r²SCAN+rVV10//rev-vdW-DF2 run on Al(CH3)Cl2(a) → Al(CH3)Cl(a) + Cl(a) on the Ru(0001) facet (remark: this method puts whole depositions too far uphill; a bond is so stretched that an adsorbate may be little more than its pieces) finished: surface reaction energy ΔE, each adsorbate in its own cell = -0.11 eV
optB88-vdW//rev-vdW-DF2 run on CHCHCCCHO* → CCCHO* + C2H2* on Mo(321) (remark: not checked against measurements) finished: surface reaction energy ΔE, each adsorbate in its own cell = -0.73 eV